Computed values

* Sr-substituted polar orthorhombic HfO₂ with Sr on 3.12% of cation sites and 1.56% of the O sites vacant to compensate it, (001) film at -1% biaxial strain, one quasi-random Hf31SrO63 cell: r2SCAN+rVV10 mean atomic charge of Sr from Bader analysis 1.59 e, mean atomic charge of Hf from Bader analysis 2.72 e, mean atomic charge of O from Bader analysis -1.37 e
* monoclinic (P21/c) Hf0.5Zr0.5O2 with Sr on 3.12% of the cation sites and compensating vacancies on 1.56% of the O sites, clamped to the polar phase's (001) plane at -2% biaxial strain, in its own lowest orientation, one quasi-random Zr16Hf15SrO63 cell: r2SCAN+rVV10 mean atomic charge of Sr from Bader analysis 1.59 e, mean atomic charge of Hf from Bader analysis 2.71 e, mean atomic charge of Zr from Bader analysis 2.67 e, mean atomic charge of O from Bader analysis -1.35 e
* Sr-substituted polar orthorhombic ZrO₂ with Sr on 3.12% of cation sites and 1.56% of the O sites vacant to compensate it, clamped to the polar phase's (111) plane at -3% biaxial strain, in its own lowest orientation, one quasi-random Zr31SrO63 cell: r2SCAN+rVV10 mean atomic charge of Sr from Bader analysis 1.58 e, mean atomic charge of Zr from Bader analysis 2.68 e, mean atomic charge of O from Bader analysis -1.34 e